According to PBE0-D3(BJ)/SMD//B3LYP-D4, Ge–Ge bond cleavage in the SiGe cluster model Ge(SiH3)2(OH)-GeH3 by HF2⁻ in aqueous solution (direct mechanism with no adduct intermediate, 3 additional explicit waters, etchant concentration 1 mol/L) (remark: this method missed its lab check) has a Gibbs energy of the intermediate relative to the separated reactants (with the bond broken and a new group on the center, 25 °C) of 119.1 kJ/mol and a Gibbs energy of the second transition state relative to the separated reactants (H transfer, 25 °C) of 128.4 kJ/mol.
According to ωB97M-V/SMD//B3LYP-D4, the wet-etch step in which aqueous HF2⁻ breaks the Ti-O bond of the TiO2 cluster model Ti(OH)F2-OTi(OH)3 (explicit solvation by 3 extra H2O, etchant conc. 1 M, alternate mechanism to the lowest found, via initial addition of the new ligand to the metal) (remark: this method missed its lab check; the metal has fewer neighbors than in many solids, so may react far more easily than its film; the metal may hold too few waters; ωB97M-V's barriers on metals are below measured ones; forms with a further bridge, which can be much lower, were left out) has a Gibbs energy barrier at 25 °C (largest rise from the reactants or any minimum reached first) of 65.3 kJ/mol.
According to RPBE, a single Ru adatom at an A step (with a square microfacet), with W in every third site of its edge, of Ru(0001) (remark: the added element's arrangement is assumed) has an energy at the step's foot relative to the terrace of -1.148 eV.
At the DFT-HSE06 level, B_{i} in c-BN (total magnetization (μB): 0 for q = +3, 1 for q = +2) (remark: one charge is never the lowest (negative U)) shows a transition level above valence band (+3/+2) of 3.01 eV and a transition level below conduction band (+3/+2) of 2.78 eV.
At the binary-encounter-Bethe (BEB) theory on G0W0 levels//ωB97X-D3(BJ) level, gaseous OsCp2 (name: bis(cyclopentadienyl)osmium) (remark: not checked against measurements) shows an electron-impact ionization rate coefficient (Maxwellian electrons, kT = 2 eV) of 2.8e-15 m³/s, an electron-impact ionization rate coefficient (Maxwellian electrons, kT = 3 eV) of 1.5e-14 m³/s, an electron-impact ionization rate coefficient (Maxwellian electrons, kT = 5 eV) of 6.8e-14 m³/s and an electron-impact ionization rate coefficient (Maxwellian electrons, kT = 10 eV) of 2.8e-13 m³/s.
At the B3LYP-D4/C-PCM with no outer waters level, the aqueous species VO(C5H7O2)(H2O)3⁺ (distorted octahedral, doublet, ligand bound by 2 carbonyl O; ligand, in any protonation state: acetylacetonate) shows a highest harmonic wavenumber of 3832 cm-1.
At the DFT-r2SCAN level, a Si dangling bond (backed by two Si and one Ge, a centre of the Pb family) with added OH near the interface of SiO2 on Si0.5Ge0.5(001) strained to Si (0.9 Å into the Si0.5Ge0.5 from interface 1) (remark: one site in one model; the site was built around H, so may be tight; a lower structure may be missing; includes a wider rearrangement of the stack; not checked against measurements) shows a passivation reaction energy (negative if exothermic) exchanging atoms with O2 molecules and H2 molecules (Fermi level at mid-gap of Si0.5Ge0.5) of -4.37 eV and a passivation reaction energy (negative if exothermic) from H2O, releasing 1/2 H2 (Fermi level at mid-gap of Si0.5Ge0.5) of -1.88 eV.
According to r2SCAN+rVV10//rev-vdW-DF2, the reaction Zr(N(CH3)2)2(Cp)* → Zr(N(CH3)2)(Cp)* + N(CH3)2* on Al-terminated D023-ZrAl3(110) (remark: this method puts whole depositions too far uphill) has a reaction energy (each species adsorbed separately) of -0.81 eV.
At the DFT-r2SCAN level, Li_{Al} in sapphire (Al2O3) (total magnetization (μB): 0 for q = 0, 1 for q = -1) (remark: the spin is unsure; less sure for a partly filled level; this method missed its lab check) shows a transition level above valence band (0/-1) of 0.04 eV and a transition level below conduction band (0/-1) of 7.11 eV.
At the HSE06 ΔSCF on r2SCAN+rVV10 geometries level, a surface Ti atom (bonded to 4 O, and to 2 N of the adsorbate; 1.4 Å below the adsorbate-free surface's top heavy atom) beside the adsorbed product of the step OH* + N2H4 → NHNH2* + H2O on OH-terminated anatase TiO2(001) (4.7 terminal OH nm⁻²) (adsorbed at an areal density of 0.78/nm²) (remark: the real surface's full reconstruction is left out; the product may have lower forms; less sure for a transition metal in a compound) shows a core-level Ti 2p3/2 binding-energy shift (relative to the substrate's own line) of -0.94 eV.
At the CCSD(T)//ωB97X-D3(BJ) level, the gas-phase reaction Zr(OH)2Cl2 + H2O → Zr(OH)3Cl + HCl (remark: the same calculation in ωB97M-V missed its lab check on activation energies; the saddle lies below the separated products; its basis overbinds saddles with such heavy atoms, so the barrier is probably too low) shows an activation enthalpy at 298 K (from separated reactants, singlet path) of 20.4 kJ/mol.
According to DFT-r2SCAN, an O atom (bonded to 2 In and 1 Ga; 3.24 Å from the defect) at an O vacancy (charge +2; the missing O was bonded to 1 In and 2 Ga; nearest metals Ga at 2.1 Å, Ga at 2.2 Å, In at 2.3 Å, Ga at 3.2 Å and In at 3.5 Å) in non-crystalline In-Ga oxide of metal composition In:Ga = 2:1 (remark: such values missed their lab check; a learned potential made the glass) has a quadrupole coupling C_Q of ¹⁷O of 5.03 MHz and a field-gradient asymmetry η of 0.14.
At the r2SCAN+rVV10 on rescaled r2SCAN geometries level, Cl_{i} migration in tantalum aluminum carbide Ta2AlC (space group P6_3/mmc, no. 194) (remark: not checked against measurements) shows a migration barrier for diffusion in three dimensions (without zero-point energy) of 6.56 eV and a migration barrier for diffusion in three dimensions (with zero-point energy from r2SCAN) of 6.56 eV.
At the rev-vdW-DF2//r2SCAN+rVV10 level, the etch step (*C)3Si• + Cl2(g) → (*C)3SiCl + Cl(g) (the dangling bond taking Cl from Cl2) on H/4H-SiC(0001) at a coverage of one H on every surface Si site (in-plane cell area of 0.98 nm²) (remark: r2SCAN+rVV10 missed its lab check on barriers; no saddle was found; on the hexagonally stacked one of this polytype's two terraces; semilocal DFT tends to lower or remove radicals' barriers) shows an overall barrier (largest rise from any state to a later one, desorption included) of 0.39 eV.
According to r2SCAN+rVV10, a parallel bilayer of CdI2-type ZnBr2 on SnSe2 with its upper layer shifted 1/6 of the cell's long diagonal from AbC CaB stacking (sites lettered from the bottom, anions in capitals, strained to a common lattice, AbC AbC is at 1/3) (remark: not checked against measurements) has an energy relative to AbC AbC stacking of 38.70 meV per unit cell, an interlayer spacing between the facing atomic planes of 3.612 Å and an electrostatic potential step (vacuum above minus below) of 62.3 mV.
According to G0W0@ωB97X-D3(BJ)//ωB97X-D3(BJ), gaseous Fe(CO)4(PMe3) (name: tetracarbonyl(trimethylphosphine)iron) (remark: not checked against measurements) has a binding energy of occupied level 1 (counted from the highest, with levels of like energy grouped) of 7.5 eV, a binding energy of occupied level 2 (counted from the highest, with levels of like energy grouped) of 8.6 eV, a binding energy of occupied level 3 (counted from the highest, with levels of like energy grouped) of 10.6 eV, a binding energy of occupied level 4 (counted from the highest, with levels of like energy grouped) of 12.7 eV, a binding energy of occupied level 5 (counted from the highest, with levels of like energy grouped) of 14.0 eV and a binding energy of occupied level 6 (counted from the highest, with levels of like energy grouped) of 14.2 eV.
At the HSE06 ΔSCF on r2SCAN+rVV10 geometries level, a surface Zr atom (bonded to 6 O, and to S of the adsorbate; 1.3 Å below the adsorbate-free surface's top heavy atom) beside reacted MeSH (split into CH3S (on Zr) and H (on O)) on clean m-ZrO2(-111) (adsorbed at an areal density of 0.75/nm²) (remark: its lab check passed, but had no case like this; its calibration, in a metal, may not carry over; other products may be lower; less sure for a transition metal in a compound) shows a core-level Zr 3d5/2 binding energy (from the vacuum level of the adsorbate-free surface, calibrated to one measured line) of 186.56 eV.
At the rev-vdW-DF2 level, SiH3N(CH3)2(ads) on NiSi2(111) (Si-term., 7.8 CO/nm² preadsorbed) (A = 1.15 nm²) (remark: the surface itself rearranges; an adsorbed state may be short-lived; the layer has a lower arrangement that the search missed; the layer is metastable) shows a net Bader charge on the adsorbate of 0.18 e, a work function change on adsorption of -0.38 eV and a highest harmonic wavenumber of the adsorbate of 3035 cm-1.
According to PBEsol + harmonic transition-state theory on rescaled r2SCAN geometries and vibrations, He_{i} migration in NiAl intermetallic (space group Pm-3m, no. 221) (helium pressure of 1 bar, dilute limit assumed, ignoring compound formation) (remark: not checked against measurements; rough, as the barrier is comparable to kT) has a log10 of the permeability in atoms/(m s) (100 °C) of -47.5, a log10 of the permeability in atoms/(m s) (400 °C) of -18.9 and a log10 of the permeability in atoms/(m s) (800 °C) of -5.6.
At the r2SCAN+rVV10 level, the short-circuited TiN(111)/wz-Al0.67Sc0.33N(0001)/TiN(111) heterostructure with each electrode terminated by its Ti plane (8 cation planes thick, ordered alloy with zigzag chains of the rarer cation, rock-salt TiN strained to fit the film, single domain, with Al in place of the metal of the electrode's first plane at its top interface, polarized away from the top interface, at the interface that the polarization points away from) (remark: not checked against measurements; the electrode is strained by up to 5.6%; an interface reacted) shows an areal density of contacts from the film's Sc to the electrode's Al of 10.9 per nm², a shortest length of contacts from the film's Sc to the electrode's Al of 2.83 Å and a mean length of contacts from the film's Sc to the electrode's Al of 2.89 Å.
At the DFT-r2SCAN level, HfO2 in the tetragonal P42/nmc structure with Al replacing 6.25% of the cations and H replacing 3.12% of the anions (fully relaxed, single Hf30Al2O62H2 SQS) (remark: the same calculation in r2SCAN+rVV10 missed its lab check; the tetragonal cell has distorted in this method) shows an energy relative to the polar Pca21 phase of 42.7 meV per formula unit.
According to harmonic transition-state theory on RPBE//rev-vdW-DF2, the reaction Al(hfac)(CH3)* → Al(hfac)* + CH3* on Al/Cu-terminated η2-CuAl(001) (axes b < c < a) (hfac: hexafluoroacetylacetonate) has a log10 of the forward rate constant in s⁻¹ (200 °C) of 1.2, a log10 of the forward rate constant in s⁻¹ (300 °C) of 3.2, a log10 of the forward rate constant in s⁻¹ (400 °C) of 4.6 and a log10 of the backward rate constant in s⁻¹ (300 °C, per site at unit coverages) of 8.6.
According to DFT-HSE06, Mo on In's site in bixbyite In2O3 (space group Ia-3) (charge +2, spin 1/2, on the In site with 6 O at a mean 2.19 Å, about C2 symmetry, nucleus: In with 6 O at 2.11 to 2.29 Å, 3.39 Å from the atom with the most spin, mean of 2 alike) (remark: the isotropic part lacks core polarization) has an isotropic ¹¹⁵In hyperfine coupling a of 200 MHz and an axial ¹¹⁵In hyperfine coupling b (A∥ = a + 2b) of 5.17 MHz.
According to r2SCAN ΔSCF on r2SCAN+rVV10 geometries, a Cu atom (in C5H7CuO2; bonded to 2 O, and to O of the surface) of the adsorbed product of the step O-H* + Cu(acac)2 → O-Cu(acac)* + Hacac on α-cristobalite SiO2(101) with 4.9 single silanols per nm² (coverage 0.61 per nm²) (remark: its lab check passed, but had no case like this; its calibration, in a metal, may not carry over; the product may have lower forms; less sure, as electrons probably drifted into a level that the hole pulls down; about the mean of a spin-split line; less sure for a transition metal in a compound) has a core-level Cu 2p3/2 binding energy (from the vacuum level of the adsorbate-free surface, calibrated to one measured line) of 939.38 eV.